First-principles data

According to HSE06 ΔSCF on r2SCAN geometries, a Zn atom (neighbours O at 1.91 and 1.96 Å; H at 1.55 Å; nearest metal Zn at 3.03 Å; 1.55 Å from the defect) at interstitial H (charge -1; as H on metal; nearest metals Zn at 1.6 Å, Ga at 2.4 Å, Ga at 2.6 Å, Zn at 3.3 Å and Zn at 3.4 Å) in a-InGaZnO$_{4}$ cooled at a rate of 270 × 10¹² K/s (remark: not checked against measurements; a learned potential made the glass; usually not the lowest form at this charge; includes a lasting rearrangement of the glass; without the cell's charged background, about 0.2 eV higher per unit of positive charge) has a ΔE$_{B}$(Zn 2p) with respect to the pristine-film Zn average of 0.34 eV.